Simulation summary

crystal & system & method & remark & result \\
\hline
pristine Rh(111) & O atom (in C10H10Co2O4; bonded to C, and to Rh of the surface) of reacted dicobalt hexacarbonyl tert-butylacetylene (split into C10H10Co2O4 (on Rh) and 2 × CO (on Rh)), surface concentration Γ = 1.01 nm⁻² & r2SCAN ΔSCF on r2SCAN+rVV10 geometries & its lab check passed, but had no case like this; other products may be lower & Fermi-referenced O 1s XPS binding energy calibrated to a single measured peak 530.85 eV \\
bare amorphous HfO2 & surface O atom (bonded to 2 Hf; 0.4 Å below the surface's top heavy atom; one of 2 alike) & PBEsol ΔSCF on r2SCAN+rVV10 geometries & its lab check passed, but had no case like this; one small patch, and a learned potential made the glass & O 1s BE (vs. E$_{vac}$, one-point calibration to experiment) 535.53 eV; O 1s core-level shift with respect to the substrate line -0.24 eV \\
pristine surface of amorphous Al$_2$O$_3$ & surface O atom (bonded to 3 Al; 3.2 Å below the adsorbate-free surface's top heavy atom) beside reacted HF (split into F (on Al) and H (on O)), surface concentration Γ = 0.90 nm⁻² & PBEsol ΔSCF on r2SCAN+rVV10 geometries & its lab check passed, but had no case like this; one small patch, and a learned potential made the glass; other products may be lower & O 1s XPS peak position on a binding-energy scale zeroed at the adsorbate-free surface's vacuum level and calibrated with one measured line 537.10 eV; O 1s core-level shift with respect to the substrate line 0.21 eV \\
(101) surface of α-cristobalite SiO$_2$ with a single-silanol density of 4.9 nm⁻² & O atom (in C8H11O2Si; bonded to C and Si; accepting an H bond from O; one of 2 alike) of the adsorbed product of the step O-H* + SiPh(OMe)3 → O-SiPh(OMe)2* + MeOH, surface concentration Γ = 0.61 nm⁻² & HSE06 ΔSCF on r2SCAN+rVV10 geometries & its lab check passed, but had no case like this; the product may have lower forms & O 1s XPS peak position on a binding-energy scale zeroed at the adsorbate-free surface's vacuum level and calibrated with one measured line 538.25 eV; O 1s core-level shift with respect to the substrate line 0.30 eV \\
bare (100) face of TiN & O atom (bonded to Ti of the surface) of reacted N2O (split into N2 (on Ti) and O (on Ti)), surface concentration Γ = 0.86 nm⁻² & RPBE ΔSCF on r2SCAN+rVV10 geometries & its lab check passed, but had no case like this; other products may be lower & Fermi-referenced O 1s XPS binding energy calibrated to a single measured peak 528.96 eV \\
pristine Ir(111) & O atom (bonded to N, and to Ir of the surface) of intact adsorbed N2O, surface concentration Γ = 0.98 nm⁻² & PBEsol ΔSCF on r2SCAN+rVV10 geometries & at best metastable, as a reacted form is lower & Fermi-referenced O 1s XPS binding energy calibrated to a single measured peak 530.63 eV \\
metal-insulator-metal stack (monoclinic HfO$_2$(010), W(110) electrodes, O excess of 5.6 atoms/nm²) & O atom (bonded to 3 Hf at 2.06 to 2.15 Å; 4.6 Å into the monoclinic HfO2(010) from the electrode's outer plane) in a stack & r2SCAN ΔSCF & atoms' shifts narrowly missed their lab check; one small model of the interface; the oxide's binding energies are probably too high & XPS binding energy of O 1s with respect to the Fermi level, calibrated to a single experimental line 530.81 eV \\
amorphous InGaZnO$_4$ bearing 6.9 OH groups per square nanometer & O atom (in C6H15O3Si; bonded to C and Si; accepting an H bond from O; one of 2 alike) of the adsorbed product of the step O-H* + Si(OEt)4 → O-Si(OEt)3* + EtOH, surface concentration Γ = 0.86 nm⁻² & HSE06 ΔSCF on r2SCAN+rVV10 geometries & its lab check passed, but had no case like this; one small patch, and a learned potential made the glass; the surface is metastable, as it has a lower form; the product may have lower forms & O 1s XPS peak position on a binding-energy scale zeroed at the adsorbate-free surface's vacuum level and calibrated with one measured line 537.14 eV; O 1s core-level shift with respect to the substrate line 2.61 eV \\
amorphous Al2O3 between Mo(110) electrodes with 6.2 more O per nm² & O atom (bonded to 2 Al at 1.75 to 1.83 Å and 1 Mo at 2.17 Å; bonded to the added Mo; 3.7 Å into the amorphous Al2O3 from the electrode's outer plane) at Mo on Al's site (1.9 Å into the amorphous Al2O3 from the electrode's outer plane) in a stack & LAK ΔSCF on r2SCAN geometries & atoms' shifts narrowly missed their lab check; one small model of the interface; the stack has a lower, rebuilt form; includes a wider rearrangement of the stack; the oxide's binding energies are probably too high & XPS binding energy of O 1s with respect to the Fermi level, calibrated to a single experimental line 530.59 eV \\
bare MgO(100) & O atom (bonded to H and C, and to Mg of the surface; donating an H bond to O) of intact adsorbed acetylacetone (enol), coverage 0.71 per nm² & HSE06 ΔSCF on r2SCAN+rVV10 geometries & at best metastable, as a reacted form is lower; less sure, as electrons probably drifted into a level that the hole pulls down & O 1s XPS peak position on a binding-energy scale zeroed at the adsorbate-free surface's vacuum level and calibrated with one measured line 538.59 eV; O 1s core-level shift with respect to the substrate line 4.90 eV \\
clean wurtzite ZnO(10$\bar{1}$0) & surface O atom (bonded to 2 Zn, and to Hf of the adsorbate; 0.3 Å above the adsorbate-free surface's top heavy atom) beside the adsorbed product of the step Hf(NMe2)4 → Hf(NMe2)3* + NMe2*, surface concentration Γ = 0.75 nm⁻² & HSE06 ΔSCF on r2SCAN+rVV10 geometries & its lab check passed, but had no case like this; the product may have lower forms & O 1s XPS peak position on a binding-energy scale zeroed at the adsorbate-free surface's vacuum level and calibrated with one measured line 535.59 eV; O 1s core-level shift with respect to the substrate line 0.21 eV \\
pristine W(110) & O atom (bonded to N, and to W of the surface) of intact adsorbed NO, surface concentration Γ = 0.88 nm⁻² & RPBE ΔSCF on r2SCAN+rVV10 geometries & its lab check passed, but had no case like this; at best metastable, as a reacted form is lower & Fermi-referenced O 1s XPS binding energy calibrated to a single measured peak 530.83 eV \\
Si$_3$N$_4$ (amorphous, 4.3 NH$_2$ + 4.3 NH per nm²) & O atom (in C5HF6O2, which has no bond to the surface; bonded to C; accepting an H bond from N; one of 2 alike) of reacted hexafluoroacetylacetone (enol) (split into C5HF6O2 (with no bond to the surface) and H (on N)), surface concentration Γ = 0.86 nm⁻² & PBEsol ΔSCF on r2SCAN+rVV10 geometries & its lab check passed, but had no case like this; one small patch, and a learned potential made the glass; the surface is metastable, as it has a lower form; other products may be lower & O 1s XPS peak position on a binding-energy scale zeroed at the adsorbate-free surface's vacuum level and calibrated with one measured line 535.28 eV \\
pristine Cu(111) & O atom (bonded to C, and to Cu of the surface; accepting an H bond from O) of intact adsorbed hexafluoroacetylacetone (enol), surface concentration Γ = 1.14 nm⁻² & r2SCAN ΔSCF on r2SCAN+rVV10 geometries & its lab check passed, but had no case like this & Fermi-referenced O 1s XPS binding energy calibrated to a single measured peak 530.57 eV \\
gaseous trifluoroacetylacetone (enol) (Htfac) & O atom (bonded to C; accepting an H bond from O), free molecule & r2SCAN ΔSCF on r2SCAN+rVV10 geometries & - & O 1s BE (vs. E$_{vac}$, one-point calibration to experiment) 538.03 eV; shift in O 1s core ionisation energy relative to oxygen attached to 2 H in H$_2$O gas -1.87 eV; initial-state component of the O 1s binding energy shift with respect to O coordinated by 2 H atoms in gaseous H$_2$O 0.45 eV; final-state relaxation contribution to the O 1s chemical shift from oxygen bonded to 2 hydrogen atoms in the free H$_2$O molecule -2.32 eV \\
m-phase HfO$_2$(010) film between TiN(001) contacts with 3.7 added oxygen atoms per square nanometer & O atom (bonded to 1 Ti at 1.77 Å and 1 Hf at 1.93 Å with an angle of 145°; 2.9 Å from the defect's centre; 1.8 Å into the monoclinic HfO2(010) from the electrode's outer plane) at Al on Hf's site (3.3 Å into the monoclinic HfO2(010) from the electrode's outer plane) in a stack & PBEsol ΔSCF on r2SCAN geometries & atoms' shifts narrowly missed their lab check; one small model of the interface; the oxide's binding energies are probably too high & XPS binding energy of O 1s with respect to the Fermi level, calibrated to a single experimental line 529.79 eV \\